Calculated properties

A Ga atom (bonded to 4 O; to 5 O without the defect; 2.53 Å from the defect) at an O vacancy holding two H (charge +2; as one H on metal and a hydroxyl; the missing O was bonded to 1 In and 2 Ga; nearest metals Ga at 1.9 Å, In at 2.2 Å, Ga at 2.5 Å, Ga at 2.8 Å and Ga at 3.6 Å) in non-crystalline In-Ga oxide of metal composition In:Ga = 1:2 was studied in HSE06 on r2SCAN geometries (remark: such values missed their lab check; a learned potential made the glass), where its quadrupole interaction constant C_Q of the ⁷¹Ga nucleus equals 32.0 MHz.

A Ga atom (bonded to 4 O; 3.05 Å from the defect) at an O vacancy with one H 3.2 Å away (charge -1; as H on metal; the missing O was bonded to 3 Ga; the metals nearest to the vacant site are Ga at 1.6 Å, In at 1.8 Å, Ga at 2.1 Å, Ga at 3.1 Å and Ga at 3.4 Å) in amorphous In-Ga oxide (In:Ga = 1:5) was studied in DFT (r2SCAN) (remark: such values missed their lab check; a learned potential made the glass; metals trap two of the electrons, and in HSE06 such forms are almost never as stable as charge +1), where its quadrupole interaction constant C_Q of the ⁷¹Ga nucleus equals -24.1 MHz and its EFG asymmetry parameter η equals 0.88.

Within HSE06 on r2SCAN geometries, a Ga atom (bonded to 5 O; 3.83 Å from the defect) at an O vacancy holding one H (charge +1; as H on metal; the missing O was bonded to 2 In and 2 Ga; nearest metals In at 2.1 Å, Ga at 2.2 Å, Ga at 2.4 Å, In at 2.5 Å and Zn at 2.9 Å) in amorphous In-Ga-Zn-O (In:Ga:Zn = 2:3:1) (remark: such values missed their lab check; a learned potential made the glass) is found to have a quadrupole interaction constant C_Q of the ⁷¹Ga nucleus of 20.7 MHz.

Within HSE06 on r2SCAN geometries, a Ga atom (neighbours O at 1.85, 1.85 and 1.95 Å; H at 1.59 Å; nearest metal Ga at 3.09 Å; 1.59 Å from the defect) at an O vacancy holding two H (charge 0; as two H on metals; the missing O was bonded to 3 Ga; nearest metals Ga at 1.9 Å, Ga at 2.2 Å, Ga at 2.6 Å, Ga at 2.7 Å and Ga at 2.9 Å) in non-crystalline Ga2O3 (remark: such values missed their lab check; a learned potential made the glass) is found to have a quadrupole interaction constant C_Q of the ⁷¹Ga nucleus of -27.4 MHz and an EFG asymmetry parameter η of 0.78.

A Ga atom (bonded to 4 O; 3.69 Å from the defect) at an O vacancy (charge +2; the missing O was bonded to 1 Ga and 2 Zn; nearest metals Zn at 2.5 Å, Zn at 2.5 Å, Ga at 2.8 Å, Ga at 3.1 Å and Ga at 3.4 Å) in non-crystalline Ga-Zn oxide of metal composition Ga:Zn = 1:1 was studied in HSE06 on r2SCAN geometries (remark: such values missed their lab check; a learned potential made the glass; includes a lasting rearrangement of the glass), where its quadrupole interaction constant C_Q of the ⁷¹Ga nucleus equals -11.8 MHz.

Within HSE06 on r2SCAN geometries, a Ga atom (bonded to 4 O; 3.57 Å from the defect) at an O vacancy (charge 0; the missing O was bonded to 3 Ga; nearest metals Ga at 1.6 Å, Ga at 1.7 Å, Zn at 3.4 Å, Zn at 3.4 Å and Ga at 3.5 Å) in non-crystalline Ga-Zn oxide of metal composition Ga:Zn = 2:1 (remark: such values missed their lab check; a learned potential made the glass; includes a lasting rearrangement of the glass) is found to have a quadrupole interaction constant C_Q of the ⁷¹Ga nucleus of -24.9 MHz.

A Ga atom (bonded to 4 O; 3.84 Å from the defect) at an O vacancy with one H 2.9 Å away (charge -1; as H on metal; the missing O was bonded to 3 Ga; the metals nearest to the vacant site are Ga at 1.5 Å, Ga at 1.6 Å, Ga at 2.1 Å, Ga at 3.1 Å and Ga at 3.5 Å) in non-crystalline Ga-Zn oxide of metal composition Ga:Zn = 5:1 was studied in DFT (r2SCAN) (remark: such values missed their lab check; a learned potential made the glass; metals trap two of the electrons), where its quadrupole interaction constant C_Q of the ⁷¹Ga nucleus equals -17.4 MHz and its EFG asymmetry parameter η equals 0.22.

A Ga atom (bonded to 5 O; 3.39 Å from the defect) at an O vacancy (charge 0; the missing O was bonded to 1 In and 2 Ga; nearest metals Ga at 1.5 Å, In at 1.9 Å, Ga at 2.2 Å, Ga at 3.4 Å and Ga at 3.5 Å) in amorphous In-Ga-Zn-O (In:Ga:Zn = 3:2:1) was studied in DFT (r2SCAN) (remark: such values missed their lab check; a learned potential made the glass; the sign means little, as η is near 1), where its quadrupole interaction constant C_Q of the ⁷¹Ga nucleus equals 17.0 MHz and its EFG asymmetry parameter η equals 0.98.

Within HSE06 on r2SCAN geometries, a Ga atom (with a share of the trapped electrons; neighbours O at 1.91, 1.93 and 1.97 Å; nearest metal Zn at 2.56 Å; 3.16 Å from the defect) at interstitial H (charge -1; as a hydroxyl; nearest metals Ga at 2.4 Å, Ga at 2.6 Å, Zn at 2.7 Å, Ga at 2.8 Å and In at 3.0 Å) in amorphous In-Ga-Zn oxide (In:Ga:Zn = 1:4:1) (remark: such values missed their lab check; a learned potential made the glass; it may ionize in a larger cell; metals trap two of the electrons, and in HSE06 such forms are almost never as stable as charge +1) is found to have a quadrupole interaction constant C_Q of the ⁷¹Ga nucleus of -17.5 MHz and an EFG asymmetry parameter η of 0.33.

A Ga atom (bonded to 4 O at 1.81 to 1.88 Å) in amorphous In-Ga-Zn-O (In:Ga:Zn = 1:2:1) (defect-free, quenched sample 7) was studied in DFT (r2SCAN) (remark: such values missed their lab check; a learned potential made the glass), where its quadrupole interaction constant C_Q of the ⁷¹Ga nucleus equals 8.7 MHz and its EFG asymmetry parameter η equals 0.77.